DFT results

Ti8Al7Ge (space group Imma), far pair / SOGGA (remark: doubtful: it includes the strain energy of another functional's geometry) / E(pair) − E(isolated defects): 0.048 eV
Mg8O2AsS5 (space group P1), closely spaced impurity pair / AM05 (remark: doubtful: it includes the strain energy of another functional's geometry) / E(pair) − E(isolated defects): -1.509 eV
TaMo7Ga4C4 (space group Aem2), far pair / HSE06 (remark: doubtful: it includes the strain energy of another functional's geometry) / E(pair) − E(isolated defects): 0.012 eV
Bi2Au4LaBa9 (space group C2/m), pair in the middle configuration / HSE06 (remark: doubtful: it includes the strain energy of another functional's geometry) / E(pair) − E(isolated defects): 0.001 eV
Pt4Ag2Se7S (space group C2), close pair / TM (remark: doubtful: it includes the strain energy of another functional's geometry) / E(pair) − E(isolated defects): -0.025 eV
Cu4Hg2Sn2Te7I (space group P1), middle pair / SevenNet-0 (machine-learned potential) (remark: doubtful) / E(pair) − E(isolated defects): 0.020 eV
Ga2Ag4Mg2OF13 (space group Pm), long dopant–dopant distance / PET-OMat-S (machine-learned potential) (remark: doubtful: the cells may differ in a second way, such as a distortion that only some of them made, so their differences needn't come from the stated change) / E(pair) − E(isolated defects): 0.961 eV
Ga4B4P5TeSb2 (space group P1), pair in the middle configuration / LDA (remark: doubtful: it includes the strain energy of another functional's geometry) / E(pair) − E(isolated defects): 0.315 eV